adsorbed In monomer on clean α-Al2O3(0001), unreacted with the surface by r2SCAN+rVV10 (remark: this method missed its lab check) => adatom binding energy E_b, free-atom reference (positive = bound) 1.79 eV
single W adatom on a free monolayer of MoS2, with one top S in 16 missing, unreacted with the surface by PBEsol (remark: the same calculation in r2SCAN+rVV10 missed its lab check) => adatom binding energy E_b, free-atom reference (positive = bound) 5.47 eV
one adsorbed W atom on an Ir(111) substrate, unreacted with the surface by r2SCAN+rVV10 (remark: this method missed its lab check) => adatom binding energy E_b, free-atom reference (positive = bound) 6.66 eV
Ta/Si(100)-p(2×2) (single adatom, clean surface with buckled dimers), unreacted with the surface by r2SCAN+rVV10 (remark: this method missed its lab check; may include a change of the surface itself) => adatom binding energy E_b, free-atom reference (positive = bound) 6.87 eV
a single Ni adatom on bare GaN(10-10), unreacted with the surface by rev-vdW-DF2 (remark: the same calculation in r2SCAN+rVV10 missed its lab check; the program warned about an electronic state) => adatom binding energy E_b, free-atom reference (positive = bound) 3.03 eV
a single Mo adatom on bare β-Si3N4(0001), unreacted with the surface by PBEsol (remark: the same calculation in r2SCAN+rVV10 missed its lab check; the surface is metastable, as it has a lower form) => adatom binding energy E_b, free-atom reference (positive = bound) 6.02 eV
one adsorbed Rh atom on an Ta(110) substrate, unreacted with the surface by r2SCAN+rVV10 (remark: this method missed its lab check) => adatom binding energy E_b, free-atom reference (positive = bound) 6.76 eV
one adsorbed Pd atom on an Ru(0001) substrate, unreacted with the surface by r2SCAN+rVV10 (remark: this method missed its lab check) => adatom binding energy E_b, free-atom reference (positive = bound) 4.11 eV
single Ru atom adsorbed on clean AlN(10-10), unreacted with the surface by r2SCAN+rVV10 (remark: this method missed its lab check) => adatom binding energy E_b, free-atom reference (positive = bound) 3.03 eV
one Al adatom on the clean monoclinic HfO2(-111) surface, unreacted with the surface by rev-vdW-DF2 (remark: the same calculation in r2SCAN+rVV10 missed its lab check; rests on an intact structure that is metastable against reacting with the surface) => adatom binding energy E_b, free-atom reference (positive = bound) 2.15 eV
a single W adatom on bare WC(0001), ending in W, unreacted with the surface by r2SCAN+rVV10 (remark: this method missed its lab check) => adatom binding energy E_b, free-atom reference (positive = bound) 6.13 eV
single Ti adatom on 4H-SiC(0001), with one H on each top Si atom, including any reaction with the surface by rev-vdW-DF2 (remark: the same calculation in r2SCAN+rVV10 missed its lab check; it reacts with the surface, and a lower structure may well be missing) => adatom binding energy E_b, free-atom reference (positive = bound) 1.83 eV
single Ru atom adsorbed on clean TiN(100), unreacted with the surface by r2SCAN+rVV10 (remark: this method missed its lab check) => adatom binding energy E_b, free-atom reference (positive = bound) 3.64 eV
a single Rh adatom on bare MgO(100), unreacted with the surface by r2SCAN+rVV10 (remark: this method missed its lab check) => adatom binding energy E_b, free-atom reference (positive = bound) 1.52 eV
a single Ag adatom on monolayer h-BN, unreacted with the surface by r2SCAN+rVV10 (remark: this method missed its lab check) => adatom binding energy E_b, free-atom reference (positive = bound) 0.29 eV
single Ta adatom on one-layer WS2, unreacted with the surface by HSE06+D3(BJ)//r2SCAN+rVV10 (remark: the same calculation in r2SCAN+rVV10 missed its lab check) => adatom binding energy E_b, free-atom reference (positive = bound) 2.29 eV